Computed values

formula, space group, functional, result
Zn2Ga2Al3, "P-1, no. 2", r2SCAN, average net Bader charge per Zn atom -0.41 e; average net Bader charge per Ga atom -0.64 e; average net Bader charge per Al atom 0.70 e
MnAu6Zn12, "R-3, no. 148", r2SCAN, average net Bader charge per Mn atom 0.77 e; average net Bader charge per Au atom -0.83 e; average net Bader charge per Zn atom 0.35 e
Ba3In3Ga8, "Immm, no. 71", r2SCAN, average net Bader charge per Ba atom 1.17 e; average net Bader charge per In atom -0.16 e; average net Bader charge per Ga atom -0.38 e
La2Rh2Cd, "P4/mbm, no. 127", r2SCAN, average net Bader charge per La atom 1.36 e; average net Bader charge per Rh atom -1.20 e; average net Bader charge per Cd atom -0.31 e